- Al₈ScLa₃ (space group R3m): r2SCAN meta-GGA magnetic moment 0.00 Bohr magnetons per atom
- Pd₃₂RhFe₃₁ (space group I4/mmm): r2SCAN meta-GGA magnetic moment 1.73 Bohr magnetons per atom
- Ti₆B (space group P3̄1m): r2SCAN meta-GGA magnetic moment 0.00 Bohr magnetons per atom
- Tb4Sb3Te (space group Pm-3m): r2SCAN+rVV10 (remark: 4f moments left out) magnetic moment 0.00 Bohr magnetons per atom
- AlNi₇Ca₂P₃ (space group I4̄m2): r2SCAN meta-GGA magnetic moment 0.00 Bohr magnetons per atom
- scandium tellurate (space group P4₂/mnm): r2SCAN meta-GGA magnetic moment 0.00 Bohr magnetons per atom
- sinoite (disilicon dinitride oxide): r2SCANh magnetic moment 0.00 Bohr magnetons per atom
- Ta₂ScS₆ (space group C2/m): r2SCAN+D4 magnetic moment 0.00 Bohr magnetons per atom
- Ga₃Se₄ (space group P4̄3m): r2SCAN+rVV10 magnetic moment 0.00 Bohr magnetons per atom
- Cd₂KSb₂ (space group P4/nmm): r2SCAN+rVV10 magnetic moment 0.00 Bohr magnetons per atom
- Ni₂BaF₆ (space group P3̄1m): r2SCAN+U (remark: the magnetic order is undecided) magnetic moment 0.44 Bohr magnetons per atom
- A7 elemental phosphorus: vdW-DF3-opt2 magnetic moment 0.00 Bohr magnetons per atom
- CrK₄O₄ (space group P1̄): r2SCAN meta-GGA (remark: the magnetic order is undecided) magnetic moment 0.00 Bohr magnetons per atom
- AgK (space group R3̄m): r2SCAN meta-GGA magnetic moment 0.00 Bohr magnetons per atom
- V4W3Al (space group Pmmm): r2SCAN meta-GGA (remark: the magnetic order is undecided) magnetic moment 0.00 Bohr magnetons per atom
- ordered ZnTe₀.₂₅Se₀.₇₅ (space group I4̄2m): r2SCAN+rVV10 magnetic moment 0.00 Bohr magnetons per atom
- VGa₂₀Sc₁₁O₄₈ (space group F222): r2SCAN meta-GGA (remark: the magnetic order is undecided) magnetic moment 0.03 Bohr magnetons per atom
- Y15Ag16RhSe32 (space group P1): HSE06 hybrid DFT magnetic moment 0.00 Bohr magnetons per atom
- Sn₂MnZnO₆ (space group R3): HSE06 hybrid DFT magnetic moment 0.00 Bohr magnetons per atom
- ordered Mg₀.₂₅Cd₀.₂₅Zn₀.₅Se (space group I4̄2m): HSE06 hybrid DFT magnetic moment 0.00 Bohr magnetons per atom
- Ni₅AsSe₂ (space group I4/mmm): r2SCAN+rVV10 (remark: the magnetic order is undecided) magnetic moment 0.11 Bohr magnetons per atom
- Pd5Se4 (space group I4/m): r2SCAN meta-GGA magnetic moment 0.00 Bohr magnetons per atom
- Hf3Zr5N8 (space group R-3m): r2SCAN meta-GGA magnetic moment 0.00 Bohr magnetons per atom
- MnZr(BO3)2 (space group R-3): r2SCAN+U magnetic moment 0.00 Bohr magnetons per atom